{"formula": "Mg₂LaSr", "sg": "P4/mmm", "xc": "r2SCAN", "net moment [μB/atom]": 0.0}
{"formula": "Au₂PdZr", "sg": "Pmmn", "xc": "r2SCAN", "absorption of a small sphere in water (400 to 700 nm) [μm²/μm³]": 12, "absorption of a small sphere in water (700 to 1350 nm) [μm²/μm³]": 6.1}
{"formula": "La₂Ca₃N₄", "sg": "C2/m", "xc": "r2SCAN", "bulk modulus [GPa]": 55}
{"formula": "CoMnGe", "sg": "Ima2", "xc": "r2SCAN", "elastic constant (C11) [GPa]": 199, "elastic constant (C12) [GPa]": 119, "elastic constant (C13) [GPa]": 120, "elastic constant (C22) [GPa]": 234, "elastic constant (C23) [GPa]": 86.7, "elastic constant (C33) [GPa]": 245}
{"formula": "InV₄GeN₂", "sg": "P-6m2", "xc": "r2SCAN", "energy of formation [eV/atom]": -0.8}
{"formula": "Al₅Ir₂Ca", "sg": "Immm", "xc": "r2SCAN", "absorption of a small sphere in water (400 to 700 nm) [μm²/μm³]": 20, "absorption of a small sphere in water (700 to 1350 nm) [μm²/μm³]": 5.2}
{"formula": "lead bismuth niobate", "sg": "I4/mmm", "xc": "r2SCAN", "nearest neighbours (Nb–O) [Å]": 1.87, "nearest neighbours (Bi–O) [Å]": 2.31, "nearest neighbours (Pb–O) [Å]": 2.77}
{"formula": "Cd₃GeCl₈", "sg": "R-3m", "xc": "r2SCAN+rVV10 shifted to the HSE06 gap", "onset of direct absorption at 1 per μm [eV]": 4.64, "computed onset above band gap [eV]": 0.83, "onset of direct absorption at 10 per μm [eV]": 4.85, "direct absorption at 589 nm [per μm]": 0.00, "efficiency of an ideal solar cell 0.5 μm thick by direct absorption [%]": 0.0}
{"formula": "V₄ThO₁₂", "sg": "I4₁/acd", "xc": "r2SCAN", "electron density of states mass [m_e]": 11, "effective density of conduction states at 300 K [per cm³]": 8.9e+20, "distance to the next conduction band [eV]": 0.00, "hole mass [m_e]": 19, "hole density of states mass [m_e]": 20, "effective density of valence states at 300 K [per cm³]": 2.2e+21}
{"formula": "Ca6Sb3O2", "sg": "I4/mmm", "xc": "r2SCAN+rVV10", "mean Bader charge (Ca) [e]": 1.43, "mean Bader charge (Sb) [e]": -1.85, "mean Bader charge (O) [e]": -1.52}
{"formula": "AsSF", "sg": "P2₁/m", "xc": "r2SCAN+rVV10", "gap slope with pressure [meV/GPa]": -195, "computed gap slope with log volume [eV]": 2.71, "computed least direct gap slope with log volume [eV]": 2.06, "hydrostatic bulk modulus [GPa]": 13.9}
{"formula": "Bi₃O₄F", "sg": "C2/m", "xc": "r2SCAN+rVV10", "electrons per atom (filled shells, F 2p)": 5.7, "band centre from the valence band top (filled shells, F 2p) [eV]": -3.48}
{"formula": "Mo₂NbTa₆", "sg": "C2/m", "xc": "r2SCAN", "elastic constant (C46) [GPa]": -6.9}
{"formula": "Ti6FeRu", "sg": "I4/mmm", "xc": "r2SCAN", "field gradient Vzz (Fe) [×10²¹ V/m²]": -0.41, "field gradient's asymmetry (Fe)": 0.52, "field gradient Vzz (Ru) [×10²¹ V/m²]": -1.21, "field gradient's asymmetry (Ru)": 0.16, "quadrupole coupling size (Ru) [MHz]": 13.5, "highest NQR line (Ru) [MHz]": 4.02}
{"formula": "NiY₂Te", "sg": "Cmcm", "xc": "r2SCAN", "unscreened plasma energy of free electrons [eV]": 2.38, "least unscreened plasma energy over polarisations [eV]": 1.06, "lowest plasmon [eV]": 14.63, "sunlight absorbed by an opaque piece [%]": 58, "daylight through a 10 nm film [%]": 38, "width of hyperbolic range [eV]": 0.00}
{"formula": "AuCuS₄", "sg": "P2/c", "xc": "r2SCAN shifted to the HSE06 gap", "computed onset above band gap [eV]": 0.45, "onset of direct absorption at 10 per μm [eV]": 1.28, "direct absorption at 589 nm [per μm]": 52, "efficiency of an ideal solar cell 0.5 μm thick by direct absorption [%]": 15.4}
{"formula": "Nb₂CoSe₄S₂", "sg": "C2/m", "xc": "r2SCAN+rVV10", "field gradient Vzz (Co) [×10²¹ V/m²]": -5.41, "field gradient's asymmetry (Co)": 0.11, "quadrupole coupling size (Co) [MHz]": 54.9, "highest NQR line (Co) [MHz]": 11.8, "field gradient Vzz (Nb) [×10²¹ V/m²]": 3.46, "field gradient's asymmetry (Nb)": 0.29}
{"formula": "AlSe₂", "sg": "C2/m", "xc": "r2SCAN with spin–orbit coupling", "r2SCAN gap with the coupling [eV]": 1.21}
{"formula": "magnesium indium selenide", "sg": "R-3m", "xc": "r2SCAN+rVV10 shifted to the HSE06 gap", "refractive index at 589 nm (across c)": 2.64, "refractive index at 589 nm (along c)": 3.04}
{"formula": "IrRuLa₂P₂O₂", "sg": "P-4m2", "case": "Mössbauer hyperfine parameters of 99Ru", "xc": "r2SCAN", "isomer shift against Ru metal (Ru) [mm/s]": -0.44, "quadrupole coupling (Ru) [mm/s]": -0.01, "field gradient Vzz (Ru) [×10²¹ V/m²]": -0.078, "field gradient's asymmetry (Ru)": 0.00}
{"formula": "K2Cu2HfSe4", "sg": "C2/m", "xc": "r2SCAN", "nearest neighbours (Cu–Se) [Å]": 2.44, "nearest neighbours (Hf–Se) [Å]": 2.70, "nearest neighbours (K–Se) [Å]": 3.25}
{"formula": "TlPHSe3", "sg": "C2/m", "xc": "r2SCAN+rVV10", "electrons per atom (filled shells, Tl 6s)": 2.0, "band centre from the valence band top (filled shells, Tl 6s) [eV]": -4.27, "electrons per atom (filled shells, Tl 6p)": 0.9, "electrons per atom (filled shells, P 3p)": 3.0, "electrons per atom (filled shells, H 1s)": 0.7, "band centre from the valence band top (filled shells, H 1s) [eV]": -5.57}
{"formula": "CaInNpCl6", "sg": "P-31c", "xc": "r2SCAN+rVV10", "net moment [μB/atom]": 0.4}
{"formula": "Cu₅RhY₆", "sg": "Cmmm", "xc": "r2SCAN", "mean Bader charge (Y) [e]": 1.53, "mean Bader charge (Rh) [e]": -2.07, "mean Bader charge (Cu) [e]": -1.42}
{"formula": "Cr₂MnK₂S₆", "sg": "C2/m", "xc": "r2SCAN", "mean Bader charge (K) [e]": 0.82, "mean Bader charge (Mn) [e]": 1.38, "mean Bader charge (Cr) [e]": 1.42, "mean Bader charge (S) [e]": -0.98}
{"formula": "In₂CuPS₂", "sg": "I-4m2", "xc": "r2SCAN", "volume [Å³/atom]": 23}
{"formula": "TmDy₃S₆", "sg": "R-3", "xc": "r2SCAN+rVV10", "hole mass (in the ab plane) [m_e]": 1.0, "hole mass (along c) [m_e]": 1.8}
{"formula": "Bi₄Ag₃MgBa₂", "sg": "P-4m2", "xc": "r2SCAN+rVV10", "field gradient Vzz (Ba) [×10²¹ V/m²]": 2.52, "field gradient's asymmetry (Ba)": 0.18, "quadrupole coupling size (Ba) [MHz]": 14.4, "highest NQR line (Ba) [MHz]": 7.22, "field gradient Vzz (Mg) [×10²¹ V/m²]": -0.29, "field gradient's asymmetry (Mg)": 0.00}
{"formula": "dicesium pentafluoroaluminate", "sg": "Pmn2₁", "xc": "r2SCAN", "nearest neighbours (Al–F) [Å]": 1.74, "nearest neighbours (Cs–F) [Å]": 2.80}
{"formula": "Ga₂VZr₆", "sg": "P-62m", "xc": "r2SCAN", "wavelength (dip in reflectance) [nm]": 450, "reflectance (dip in reflectance) [%]": 48}
{"formula": "Li3RaSb2", "sg": "C2/m", "xc": "r2SCAN+rVV10", "energy above hull [meV/atom]": 17, "cohesive energy [eV/atom]": 2.89, "density [g/cm³]": 5.10, "formation energy with spin-orbit coupling [eV/atom]": -0.874}
{"formula": "Ca₈Sb₅S", "sg": "I-4", "xc": "r2SCAN+rVV10", "plasma frequency [eV]": 1.61, "rms Fermi velocity [×10⁵ m/s]": 2.47, "resistivity times mean free path [×10⁻¹⁶ Ω m²]": 50.7, "lowest plasma frequency [eV]": 1.60, "highest plasma frequency [eV]": 1.62, "resistivity times mean free path along best axis [×10⁻¹⁶ Ω m²]": 49.8}